Computed values

N-decorated O vacancy near the interface of amorphous Hf₀.₅Zr₀.₅O₂ on amorphous SiO₂, a-Hf₀.₅Zr₀.₅O₂ side of interface 1, d = 1.2 Å by HSE (remark: one site in one model; the defect moves or rebonds away from this site; includes a wider rearrangement of the stack; an unsure charge correction; this method missed its lab check) => (+4/-1) charge transition level above the VBM of amorphous Hf₀.₅Zr₀.₅O₂ 2.33 eV